First-principles data

Formula; Space group; Theory; Density [g/cm³]; Cohesive energy [eV per atom]; Density of states at the Fermi level [per eV per atom]
Hg2PbSn; P4/mmm; r2SCAN; 11.38; 1.64; 0.446